Compound, Space group, Case, Method, Remark, Result
monoclinic hafnium oxide, -, "La_Hf–La_Hf complex, charge -1, spin 1/2, about C1 symmetry, nucleus: Hf with 7 O at 2.06 to 2.20 Å, 2.16 Å from the atom with the most spin", PBEsol on HSE06 geometries, this charge is never the stable one, ∫(ρ↑ − ρ↓) dV over the atom's Voronoi cell -0.012 electrons
zinc-blende gallium phosphide, -, "point defect Nb_Ga, charge +1, spin 1/2, about D2d symmetry, nucleus: P with 4 Ga at 2.35 to 2.37 Å, 5.94 Å from the atom with the most spin, mean of 4 alike", r2SCAN on HSE06 geometries, -, ∫(ρ↑ − ρ↓) dV over the atom's Voronoi cell -0.002 electrons
HfZrO4, Pc, "Si on Hf's site next to W on Hf's site, polar orthorhombic phase, Hf and Zr in alternate (001) planes, charge 0, spin 1, about C1 symmetry, nucleus: W with 7 O at 1.97 to 2.37 Å, part of the defect and with the most spin", DD-PBE0 on HSE06 geometries, -, ∫(ρ↑ − ρ↓) dV over the atom's Voronoi cell 1.479 electrons
beta-silicon nitride, -, "point defect Os_Si, charge +2, spin 1, about Cs symmetry, nucleus: Si with 4 N at 1.71 to 1.80 Å, 3.26 Å from the atom with the most spin, mean of 2 alike", r2SCAN on HSE06 geometries, the ground state is unsure, ∫(ρ↑ − ρ↓) dV over the atom's Voronoi cell 0.011 electrons
hafnon (hafnium silicate), -, "Ti_Hf–V_Si complex, charge -1, spin 1/2, about C2v symmetry, nucleus: Hf with 8 O at 2.12 to 2.18 Å, 2.14 Å from the atom with the most spin", HSE, -, ∫(ρ↑ − ρ↓) dV over the atom's Voronoi cell -0.014 electrons; l = 1 component of the spin population in the atom's PAW sphere -0.001 electrons; atomic d spin population ρd (PAW sphere) -0.016 electrons
4H-silicon carbide, P63mc, "P_Si–F_i complex, 4H polytype, charge +1, spin 1/2, on the quasi-cubic site of Si, about C1 symmetry, nucleus: Si with 4 C at 1.87 to 1.89 Å, 4.39 Å from the atom with the most spin", PBEsol on HSE06 geometries, this charge is never the stable one, ∫(ρ↑ − ρ↓) dV over the atom's Voronoi cell 0.016 electrons
w-aluminum nitride, -, "point defect Ni_Al, charge -2, spin 1/2, about Cs symmetry, nucleus: Ni with 4 N at 2.06 to 2.18 Å, part of the defect and with the most spin", DD-PBE0 on HSE06 geometries, -, ∫(ρ↑ − ρ↓) dV over the atom's Voronoi cell 0.974 electrons
rutile tin dioxide, -, "point defect Au_Sn, charge -1, spin 1, about D2h symmetry, nucleus: Au with 6 O at 2.13 to 2.16 Å, part of the defect and with the most spin", PBEsol on HSE06 geometries, the ground state is unsure, ∫(ρ↑ − ρ↓) dV over the atom's Voronoi cell 0.889 electrons
zinc-blende SiGe, F-43m, "Ir on Si's site, an ordered alloy, charge 0, spin 1/2, about C3v symmetry, nucleus: Si with 4 Ge at 2.40 Å, 6.9 Å from the atom with the most spin, mean of 3 alike", PBEsol on HSE06 geometries, -, ∫(ρ↑ − ρ↓) dV over the atom's Voronoi cell 0.003 electrons
cubic yttrium oxide, -, "Hf_Y–H_i complex, charge -1, spin 1/2, on the Y site with 6 O at a mean 2.28 Å, about C1 symmetry, nucleus: Y with 6 O at 2.25 to 2.38 Å, 3.8 Å from the atom with the most spin", DD-PBE0 on HSE06 geometries, -, ∫(ρ↑ − ρ↓) dV over the atom's Voronoi cell 0.161 electrons
diamond cubic silicon, -, "Bi_Si–V_Si complex, charge +1, spin 1, about Cs symmetry, nucleus: Si with 3 Si at 2.34 to 2.35 Å, with the most spin, mean of 2 alike", DD-PBE0 on HSE06 geometries, the ground state is unsure, ∫(ρ↑ − ρ↓) dV over the atom's Voronoi cell 0.393 electrons
diamond-cubic germanium, -, "N_Ge–V_Ge complex, at the measured lattice, charge 0, spin 1/2, about Cs symmetry, nucleus: Ge with 4 Ge at 2.44 to 2.47 Å, 4.17 Å from the atom with the most spin, mean of 2 alike", HSE, probably depends on the cell's size; sensitive to the k-mesh, ∫(ρ↑ − ρ↓) dV over the atom's Voronoi cell 0.038 electrons; s contribution to the site's PAW-sphere spin magnetisation 0.003 electrons; l = 1 component of the spin population in the atom's PAW sphere 0.021 electrons; atomic d spin population ρd (PAW sphere) 0.001 electrons
m-zirconia, -, "Y_Zr–H_i complex, charge -1, spin 1/2, about C1 symmetry, nucleus: Zr with 7 O at 2.05 to 2.29 Å, 5.7 Å from the atom with the most spin", PBEsol on HSE06 geometries, this charge is never the stable one, ∫(ρ↑ − ρ↓) dV over the atom's Voronoi cell 0.011 electrons
α-quartz SiO2, P3221, "S on O's site next to interstitial Cu, charge 0, spin 1/2, about C1 symmetry, nucleus: Si with 3 O at 1.63 to 1.66 Å, 1 Cu at 2.26 Å and 1 S at 2.42 Å, 2.26 Å from the atom with the most spin", PBEsol on HSE06 geometries, this charge is never the stable one, ∫(ρ↑ − ρ↓) dV over the atom's Voronoi cell 0.161 electrons
zinc-blende gallium arsenide, -, "Ga_As–N_As complex, charge +1, spin 1/2, about C1 symmetry, nucleus: Ga with 1 N at 2.03 Å, 1 Ga at 2.46 Å and 2 As at 2.54 to 2.58 Å, 2.46 Å from the atom with the most spin", DD-PBE0 on HSE06 geometries, -, ∫(ρ↑ − ρ↓) dV over the atom's Voronoi cell 0.041 electrons
A-type lanthanum oxide, -, "Hf_La–Hf_La complex, charge +1, spin 1/2, about C1 symmetry, nucleus: La with 7 O at 2.40 to 2.85 Å, 5.08 Å from the atom with the most spin", DD-PBE0 on HSE06 geometries, this charge is never the stable one, ∫(ρ↑ − ρ↓) dV over the atom's Voronoi cell 0.050 electrons
beta-gallium oxide, C2/m, "point defect Nb_Ga, charge +1, spin 1/2, on the Ga site with 6 O at a mean 2.00 Å, about Cs symmetry, nucleus: Nb with 6 O at 1.97 to 2.14 Å, part of the defect and with the most spin", DD-PBE0 on HSE06 geometries, -, ∫(ρ↑ − ρ↓) dV over the atom's Voronoi cell 0.788 electrons
sinoite (disilicon dinitride oxide), -, "point defect Sc_Si, charge +1, spin 1, about C1 symmetry, nucleus: Si with 1 O at 1.61 Å and 3 N at 1.70 to 1.73 Å, 3.36 Å from the atom with the most spin", DD-PBE0 on HSE06 geometries, -, ∫(ρ↑ − ρ↓) dV over the atom's Voronoi cell -0.003 electrons
carbon, Fd-3m, "Si_C–C_i complex, charge +1, spin 1/2, about Cs symmetry, nucleus: C with 4 C at 1.51 to 1.55 Å, 2.3 Å from the atom with the most spin, mean of 2 alike", r2SCAN on HSE06 geometries, -, ∫(ρ↑ − ρ↓) dV over the atom's Voronoi cell 0.035 electrons